Computed values

orthorhombic AgAuIn<sub>2</sub> (Cmmm, orthorhombic) by PBE (remark: doubtful) → density of states within about 0.2 eV of the Fermi level 0.261 states/eV per atom, mean Fermi velocity 11.23 10⁵ m/s
Sc2PCl3 (P4/mmm), -1.5% uniaxial strain along [110] by revPBE → density of states within about 0.2 eV of the Fermi level 0.342 states/eV per atom, energy relative to the unstrained cell 1.683 meV/atom, uniaxial stress, positive in tension -1.454 GPa
rhombohedral AlAs<sub>2</sub>In<sub>2</sub>P<sub>5</sub> (R3m, rhombohedral) by PBE → density of states within about 0.2 eV of the Fermi level 0.136 states/eV per atom
monoclinic Mo<sub>2</sub>N<sub>4</sub>WZr (P2/m, monoclinic), +2% (010) biaxial strain by r2SCAN → density of states within about 0.2 eV of the Fermi level 0.473 states/eV per atom, energy relative to the unstrained cell 17.15 meV/atom, mean in-plane stress, positive in tension 12.99 GPa